{"formula": "substitutional Ga on the Si site at the TiSi(101)/Si(001) interface", "case": "1.69×10¹⁴/cm²", "xc": "HSE06", "remark": "a nearly equal site gives another shift; an idealized interface; the same calculation in r2SCAN failed its lab check", "electron Schottky barrier height [eV]": 0.56, "barrier height for hole injection from the contact [eV]": 0.60}
{"formula": "rhombohedral PdCoO₂(0001)/TiO₂(101) (I4₁/amd)", "xc": "r²SCAN+rVV10 with HSE06 band edges", "remark": "this method failed a lab check: a barrier's change between two metals on one substrate", "Ec − EF at the interface [eV]": 0.20, "EF − Ev at the interface [eV]": 3.39}
{"formula": "P213 RhSi(100) on Ia-3 In2O3(100)", "xc": "r²SCAN+rVV10 with HSE06 band edges", "remark": "this method failed a lab check: a barrier's change between two metals on one substrate", "Ec − EF at the interface [eV]": -0.27, "EF − Ev at the interface [eV]": 2.87}
{"formula": "WN on InGaAs2(110)", "xc": "r²SCAN with HSE06 band edges", "remark": "this method failed its lab check", "Ec − EF at the interface [eV]": -0.30, "EF − Ev at the interface [eV]": 0.82}
{"formula": "Ni₃B on InAlAs₂(001)", "xc": "r²SCAN with HSE06 band edges", "remark": "this method failed its lab check", "Ec − EF at the interface [eV]": 0.61, "EF − Ev at the interface [eV]": 0.75}
{"formula": "orthorhombic TiGe₂(010)/orthorhombic RuAl₂(111)", "xc": "r²SCAN+rVV10 with HSE06 band edges", "remark": "this method failed a lab check: a barrier's change between two metals on one substrate", "Ec − EF at the interface [eV]": 0.81, "EF − Ev at the interface [eV]": -0.21}
{"formula": "interfacial arsenic impurity on silicon lattice sites, TiN(111) on Si(111)", "case": "1.95×10¹⁴/cm²", "xc": "r2SCAN", "remark": "a lone dopant may differ; an idealized interface; this method failed its lab check", "electron Schottky barrier height [eV]": 0.45, "barrier height for hole injection from the contact [eV]": 0.33}
{"formula": "tin replacing silicon at the interface between CoSi₂(001) and Si(001), with half a layer of cobalt", "case": "1.69×10¹⁴/cm²", "xc": "r2SCAN", "remark": "an idealized interface; this method failed its lab check", "electron Schottky barrier height [eV]": 0.55, "barrier height for hole injection from the contact [eV]": 0.23}
{"formula": "C₄₉-TiSi₂ on InAs(001)", "xc": "r²SCAN with HSE06 band edges", "remark": "this method failed a lab check: a barrier's change between two contacts on one III–V crystal; this method failed a lab check: a barrier's change between two nitrides or other such compounds on Si or Ge", "Ec − EF at the interface [eV]": -0.33, "EF − Ev at the interface [eV]": 0.58}
{"formula": "P4/mmm MnGa(101) on P42/mnm FeF2(101)", "xc": "r²SCAN+rVV10 with HSE06 band edges", "remark": "this method failed a lab check: a barrier's change between two metals on one substrate", "Ec − EF at the interface [eV]": 2.08, "EF − Ev at the interface [eV]": 1.63}
{"formula": "Mo₂B on N-terminated diamond(001)", "xc": "r²SCAN with HSE06 band edges", "remark": "this method failed its lab check", "Ec − EF at the interface [eV]": 2.89, "EF − Ev at the interface [eV]": 2.41}
{"formula": "Ru(0001) bonded to YPO₄(100)", "xc": "r²SCAN+rVV10 with HSE06 band edges", "Ec − EF at the interface [eV]": 3.88}
{"formula": "HfPd₃ on Si(111)", "xc": "r²SCAN with HSE06 band edges", "remark": "this method failed its lab check", "Ec − EF at the interface [eV]": 0.58, "EF − Ev at the interface [eV]": 0.53}
{"formula": "cubic TmTl(110)/orthorhombic La₄O₄Se₃(110)", "xc": "r²SCAN+rVV10 with HSE06 band edges", "remark": "this method failed a lab check: a barrier's change between two metals on one substrate; 4f levels left out", "Ec − EF at the interface [eV]": 0.30, "EF − Ev at the interface [eV]": 1.93}
{"formula": "Zr on InAs(001)", "xc": "r²SCAN with HSE06 band edges", "remark": "this method failed a lab check: a barrier's change between two contacts on one III–V crystal; this method failed a lab check: a barrier's change between two nitrides or other such compounds on Si or Ge", "Ec − EF at the interface [eV]": -0.43, "EF − Ev at the interface [eV]": 0.68}
{"formula": "monoclinic Nb₂Se(001)/trigonal La₂O₃(0001)", "xc": "r²SCAN+rVV10 with HSE06 band edges", "remark": "this method failed a lab check: a barrier's change between two metals on one substrate", "Ec − EF at the interface [eV]": 1.78, "EF − Ev at the interface [eV]": 3.49}
{"formula": "P-31c Ti6O(0001) on P-3m1 SnS2(0001)", "xc": "r²SCAN+rVV10 with HSE06 band edges", "remark": "this method failed a lab check: a barrier's change between two metals on one substrate", "Ec − EF at the interface [eV]": 0.58, "EF − Ev at the interface [eV]": 1.70}
{"formula": "amorphous Ta0.8Al0.2O2.3 on GaN", "xc": "r²SCAN with hybrid band edges", "remark": "a learned potential made the glass; this method failed a lab check: barrier for electrons", "conduction band offset (barrier for electrons) [eV]": 1.439}
{"formula": "YNi on F-terminated diamond(001)", "xc": "r²SCAN with HSE06 band edges", "remark": "this method failed its lab check", "Ec − EF at the interface [eV]": 2.30, "EF − Ev at the interface [eV]": 3.00}
{"formula": "NbRh on α-Ga₂O₃(0001)", "xc": "r²SCAN with HSE06 band edges", "remark": "this method failed its lab check", "Ec − EF at the interface [eV]": 0.83, "EF − Ev at the interface [eV]": 3.79}
{"formula": "PdSn₄ on Si(001)", "xc": "r²SCAN with HSE06 band edges", "remark": "this method failed its lab check", "Ec − EF at the interface [eV]": 0.68, "EF − Ev at the interface [eV]": 0.44}
{"formula": "HfNi2Si2 on GaSb(110)", "xc": "r²SCAN with HSE06 band edges", "remark": "this method failed its lab check", "Ec − EF at the interface [eV]": 0.29, "EF − Ev at the interface [eV]": 0.25}
{"formula": "V₃B₂ on ZnO(101̄0)", "xc": "r²SCAN with HSE06 band edges", "remark": "this method failed its lab check", "Ec − EF at the interface [eV]": -0.03, "EF − Ev at the interface [eV]": 2.53}
{"formula": "Cu(111) bonded to YTaO₄(1̄11)", "xc": "r²SCAN+rVV10 with HSE06 band edges", "Ec − EF at the interface [eV]": 1.89}